{"formula": "rutile O2Sn", "case": "Li_Sn, charge -3", "xc": "PBEsol (partly with r2SCAN force constants) + T-matrix", "remark": "not checked against measurements; the defect's scattering is probably a little low; a charged defect's resonance can depend on the cell's size", "lowest resonant phonon-scattering frequency (sharp or broad, from the scattering phase shifts) [THz]": 2.7}
{"formula": "bare Ir(111)", "case": "band of the bend of IrH bonded to 9 Ir (2 modes per cell) at the reacting site after the step OH* → O* + H* (earlier: OH is adsorbed alone), 1.0 nm² cell", "xc": "r2SCAN+rVV10", "remark": "not checked against measurements; the product may have lower forms", "infrared intensity (per cell, field normal to the surface) [km/mol]": 0.0}
{"formula": "SiTi", "sg": "Pnma", "case": "free-standing 0.91 nm thick (010) film, 5 atomic layers, 300 K, current along [001]", "xc": "RPBE on rescaled r2SCAN geometries", "remark": "not checked against measurements; very sensitive to the Fermi level", "ballistic conductance per width [G₀/nm]": 1.78, "ballistic conductance per cross-sectional area [×10¹⁵ S/m²]": 0.150, "ratio to the bulk's ballistic conductance per area": 0.640, "ratio to the bulk's conductivity (at the same constant relaxation time)": 0.323}
{"formula": "abstraction reaction CrO2Cl2 + CH3 → CrO2Cl + CH3Cl in the gas phase", "xc": "transition-state theory with Eckart tunneling on r2SCAN-D4//ωB97X-D3(BJ)", "remark": "not checked against measurements", "log10 of the rate constant in cm³ molecule⁻¹ s⁻¹ (100 °C, high-pressure limit)": -10.6, "log10 of the rate constant in cm³ molecule⁻¹ s⁻¹ (200 °C, high-pressure limit)": -10.9, "log10 of the rate constant in cm³ molecule⁻¹ s⁻¹ (300 °C, high-pressure limit)": -11.0, "log10 of the rate constant in cm³ molecule⁻¹ s⁻¹ (400 °C, high-pressure limit)": -11.1}
{"formula": "amorphous InGaZnO4", "case": "Zn atom (with a share of the trapped electrons; neighbours O at 2.08, 2.08, 2.08 and 2.30 Å; nearest metal Zn at 2.53 Å; 1.79 Å from the defect) at an O vacancy with one H 3.5 Å away (charge -1; as H on metal; the missing O was bonded to 3 In and 1 Zn; the metals nearest to the vacant site are Zn at 1.5 Å, Zn at 1.7 Å, Zn at 1.8 Å, Zn at 2.4 Å and Zn at 3.2 Å)", "xc": "r2SCAN ΔSCF", "remark": "not checked against measurements; a learned potential made the glass; metals trap two of the electrons, and in HSE06 such forms are almost never as stable as charge +1; includes a lasting rearrangement of the glass; without the cell's charged background, about 0.2 eV higher per unit of positive charge", "core-level Zn 2p binding-energy shift (relative to its element's mean in the defect-free film) [eV]": -0.03}
{"formula": "bare hexagonal La2O3(0001)", "case": "Si atom (in SiH3; bonded to 3 H, and to 2 La of the surface) of reacted Si2H6 (split into SiH3 (on O) and SiH3 (on La)), coverage 0.83 per nm²", "xc": "HSE06 ΔSCF on r2SCAN+rVV10 geometries", "remark": "its lab check passed, but had no case like this; other products may be lower; a little less sure, as it converged slowly", "core-level Si 2p3/2 binding energy (from the vacuum level of the adsorbate-free surface, calibrated to one measured line) [eV]": 103.83}
{"formula": "aqueous conversion of [Te(H3SiO4)(OH)3] (seesaw, singlet, ligand bound by 1 O, protonated at O ×3) to [TeO(H3SiO4)(OH)] (trigonal pyramidal, singlet, ligand bound by 1 O, protonated at O ×3)", "case": "balanced by liquid water; ligand, in any protonation state: silicate", "xc": "LC-ωPBE-D3(BJ)/SMD//B3LYP-D4 with no outer waters", "remark": "not checked against measurements", "standard Gibbs energy change at 25 °C [kJ/mol]": 3.4}
{"formula": "adsorption system of C2H4 on hydroxylated HfO2(001) (monoclinic phase), 7.6 bridging OH nm^-2", "case": "coverage 0.95 per nm², intact", "xc": "r2SCAN+rVV10", "deformation energy of the surface [eV]": 0.04, "deformation energy of the adsorbate [eV]": 0.00, "interaction energy of the deformed adsorbate and surface [eV]": -0.48, "nonlocal dispersion term of the adsorption energy [eV]": -0.21, "zero-point energy change on adsorption [eV]": 0.05, "highest harmonic wavenumber of the adsorbate [cm-1]": 3219}
{"formula": "ordered Hf0.5Zr0.5O2", "sg": "Pc", "case": "N_O–Y_Hf center, polar orthorhombic phase, Hf and Zr in alternate (001) planes, charge +3, spin 1/2, on the O site with 2 Hf and 1 Zr at a mean 2.11 Å, about C1 symmetry, nucleus: Hf with 7 O at 2.07 to 2.34 Å, 3.19 Å from the atom with the most spin", "xc": "DD-PBE0 on HSE06 geometries", "net spin on the atom (in its Voronoi cell) [electrons]": 0.008}
{"formula": "reaction Ru(Me-amd)* → Ru(CH3NC(CH3)NCH2)* + H* on Al/Ru-terminated RuAl(110)", "case": "Me-amd: N,N'-dimethylacetamidinate", "xc": "harmonic transition-state theory on rev-vdW-DF2", "remark": "this method missed its lab check on barriers", "log10 of the forward rate constant in s⁻¹ (200 °C)": 6.7, "log10 of the forward rate constant in s⁻¹ (300 °C)": 7.3, "log10 of the forward rate constant in s⁻¹ (400 °C)": 7.8, "log10 of the backward rate constant in s⁻¹ (300 °C, per site at unit coverages)": 4.0}
{"formula": "C_O-H complex near the a-Al2O3/a-InGa3Zn2O8 interface", "case": "1.0 Å into the amorphous InGa3Zn2O8 from interface 1", "xc": "HSE06", "remark": "one site in one model; a metastable level; the passivant doesn't stay bonded at the defect; includes a wider rearrangement of the stack; an unsure charge correction; its depth differs with its charge; this method missed its lab check", "transition level above valence band of amorphous InGa3Zn2O8 (+6/+5) [eV]": 1.59}
{"formula": "ordered Mg0.125Zn0.875Se", "sg": "F-43m", "case": "Rh_Mg, an ordered alloy, with the pure elements as reservoirs", "xc": "rev-vdW-DF2 with HSE06 band edges", "remark": "not checked against measurements", "formation energy with Fermi level in mid gap [eV]": 3.78, "most stable charge with Fermi level in mid gap [e]": 0.00}